Calculated properties

r²SCAN+rVV10 predicts that AsH<sub>3</sub> on pristine cubic (bixbyite) Y<sub>2</sub>O<sub>3</sub>(111) (undissociated, 0.52 molecules/nm²) (remark: at best metastable, as a reacted form is lower in r2SCAN+rVV10) has a shortest adsorbate–surface As–Y distance of 3.17 angstrom and a largest adsorption-induced change in As-H bond length of -0.015 angstrom.